Calculated properties

When CsPSSe₂ in #71 is calculated with PBEsol+D3(BJ) (remark: doubtful: it relaxed to a cell whose proportions differ from the given one's by over 8%), the conduction-band effective mass is 0.49 m0.